Calculated properties

Au1 Cu1 Rb2 Se2 (space group No. 12)
functional: r2SCAN meta-GGA
lattice constant a: 15.28 angstrom
b-axis lattice constant: 5.126 angstrom
unit-cell edge length c: 5.261 angstrom
theoretical density: 4.750 g/cm³
⟨d$_{NN}$⟩: 2.706 angstrom
lattice angle β of the conventional cell: 91.12 degrees